At the transition-state theory with Eckart tunneling on CCSD(T)//ωB97X-D3(BJ) level, the gas-phase protolysis SiH3Br + H2 → SiH4 + HBr (remark: the same calculation in ωB97M-V missed its lab check on rates; its basis overbinds saddles with such heavy atoms, so the barrier is probably too low) shows a log10 k at 100 °C (high-pressure limit, k in cm³ molecule⁻¹ s⁻¹) of -43.8, a log10 k at 200 °C (high-pressure limit, k in cm³ molecule⁻¹ s⁻¹) of -36.9, a log10 k at 300 °C (high-pressure limit, k in cm³ molecule⁻¹ s⁻¹) of -32.4 and a log10 k at 400 °C (high-pressure limit, k in cm³ molecule⁻¹ s⁻¹) of -29.3. At the transition-state theory with Eckart tunneling on ωB97M-V//ωB97X-D3(BJ) level, the gas-phase oxidative addition Cu(hfac) + N2H4 → Cu(hfac)(NH2)2 (hfac: hexafluoroacetylacetonate) (remark: this method missed its lab check on rates; spin-contaminated; may be far slower at low pressure; the pair may be trapped as a complex) shows a log10 k at 100 °C (high-pressure limit, k in cm³ molecule⁻¹ s⁻¹) of -19.6, a log10 k at 200 °C (high-pressure limit, k in cm³ molecule⁻¹ s⁻¹) of -18.5, a log10 k at 300 °C (high-pressure limit, k in cm³ molecule⁻¹ s⁻¹) of -17.8 and a log10 k at 400 °C (high-pressure limit, k in cm³ molecule⁻¹ s⁻¹) of -17.2. At the transition-state theory with Eckart tunneling on r²SCAN-D4//ωB97X-D3(BJ) level, the gas-phase reaction Sn(CH3)2Cl2 + HCl → Sn(CH3)Cl3 + CH4 (remark: the same calculation in ωB97M-V missed its lab check on rates) shows a log10 k at 100 °C (high-pressure limit, k in cm³ molecule⁻¹ s⁻¹) of -26.5, a log10 k at 200 °C (high-pressure limit, k in cm³ molecule⁻¹ s⁻¹) of -23.7, a log10 k at 300 °C (high-pressure limit, k in cm³ molecule⁻¹ s⁻¹) of -21.9 and a log10 k at 400 °C (high-pressure limit, k in cm³ molecule⁻¹ s⁻¹) of -20.5. At the transition-state theory with Eckart tunneling on PBE0-D3(BJ)//ωB97X-D3(BJ) level, the gas-phase abstraction Cu(P(CH3)3)(acac) + H → Cu(P(CH2)(CH3)2)(acac) + H2 (acac: acetylacetonate) (remark: not checked against measurements) shows a log10 k at 100 °C (high-pressure limit, k in cm³ molecule⁻¹ s⁻¹) of -13.2, a log10 k at 200 °C (high-pressure limit, k in cm³ molecule⁻¹ s⁻¹) of -12.7, a log10 k at 300 °C (high-pressure limit, k in cm³ molecule⁻¹ s⁻¹) of -12.3 and a log10 k at 400 °C (high-pressure limit, k in cm³ molecule⁻¹ s⁻¹) of -12.0. At the transition-state theory with Eckart tunneling on ωB97M-V//ωB97X-D3(BJ) level, the vapor-phase conversion of CrO2Cl2 and SiH(CH3)3 into CrH(O)2Cl and SiCl(CH3)3 by exchange of ligands (remark: not checked against measurements) shows a log10 k at 100 °C (high-pressure limit, k in cm³ molecule⁻¹ s⁻¹) of -24.6, a log10 k at 200 °C (high-pressure limit, k in cm³ molecule⁻¹ s⁻¹) of -22.6, a log10 k at 300 °C (high-pressure limit, k in cm³ molecule⁻¹ s⁻¹) of -21.2 and a log10 k at 400 °C (high-pressure limit, k in cm³ molecule⁻¹ s⁻¹) of -20.3. At the transition-state theory with Eckart tunneling on PW6B95-D3(BJ)//ωB97X-D3(BJ) level, the gas-phase reaction Hf(MeCp)2(CH3)2 + SiH3NHSiH3 → Hf(N(SiH3)2)(MeCp)2(CH3) + CH4 (second reactant: a molecular model of an imide bridge; surface modeled: silicon nitride) (remark: not checked against measurements) shows a log10 k at 300 °C (high-pressure limit, k in cm³ molecule⁻¹ s⁻¹) of -21.1. At the transition-state theory with Eckart tunneling on PW6B95-D3(BJ)//ωB97X-D3(BJ) level, the bimolecular gas-phase abstraction step O + IrH(CO)4 → Ir(CO)4 + OH (remark: not checked against measurements; overstated, as the saddle lies below the reactants; strong spin-orbit coupling is left out) shows a log10 k at 100 °C (high-pressure limit, k in cm³ molecule⁻¹ s⁻¹) of -10.6, a log10 k at 200 °C (high-pressure limit, k in cm³ molecule⁻¹ s⁻¹) of -10.8, a log10 k at 300 °C (high-pressure limit, k in cm³ molecule⁻¹ s⁻¹) of -10.9 and a log10 k at 400 °C (high-pressure limit, k in cm³ molecule⁻¹ s⁻¹) of -11.0. At the transition-state theory with Eckart tunneling on ωB97M-V//ωB97X-D3(BJ) level, the gas-phase protolysis Pt(MeCp)(CH3)3 + CH3SH → Pt(CH3S)(MeCp)(CH3)2 + CH4 (remark: this method missed its lab check on rates) shows a log10 k at 100 °C (high-pressure limit, k in cm³ molecule⁻¹ s⁻¹) of -34.7, a log10 k at 200 °C (high-pressure limit, k in cm³ molecule⁻¹ s⁻¹) of -30.6, a log10 k at 300 °C (high-pressure limit, k in cm³ molecule⁻¹ s⁻¹) of -27.8 and a log10 k at 400 °C (high-pressure limit, k in cm³ molecule⁻¹ s⁻¹) of -25.8.